Calculated properties

Compound  Space group  Case  Theory  Remark  Isotropic hyperfine parameter a for ²⁷Al [MHz]  Axial part b of the aluminum-27 hyperfine interaction (A∥ = A_iso + 2b) [MHz]
wurtzite AlN  P63mc  Pd on Al's site, charge 0, spin 3/2, about C3v symmetry, nucleus: Al with 4 N at 1.88 to 1.89 Å, 3.11 Å from the atom with the most spin, mean of 3 alike  r2SCAN on HSE06 geometries  the isotropic part lacks core polarization  -1.44  0.45